- H at an O vacancy near the interface of SiO₂ with Si-strained Si₀.₇₅Ge₀.₂₅(001), distance from interface 1 into the amorphous SiO₂: 1.8 Å: DFT (r2SCAN) (remark: one site in one model; its depth differs with its charge; this method missed its lab check) Si-H bond length (charge state 0) 1.460 Å, harmonic Si-H stretch wavenumber (charge state 0) 2356 cm-1, anharmonic Si-H stretch wavenumber (charge state 0) 2296 cm-1, harmonic Si-D stretch wavenumber (charge state 0) 1695 cm-1, anharmonic Si-D stretch wavenumber (charge state 0) 1664 cm-1
- a regular Si-Si bond with added 2 H near the interface of SiO2 on Si0.5Ge0.5(001) strained to Si, 1.6 Å into the Si0.5Ge0.5 from interface 1: DFT (r2SCAN) (remark: one site in one model; its depth differs with its charge; this method missed its lab check) Si-H bond length (charge state 0) 1.488 Å, harmonic Si-H stretch wavenumber (charge state 0) 2165 cm-1, anharmonic Si-H stretch wavenumber (charge state 0) 2088 cm-1, harmonic Si-D stretch wavenumber (charge state 0) 1558 cm-1, anharmonic Si-D stretch wavenumber (charge state 0) 1518 cm-1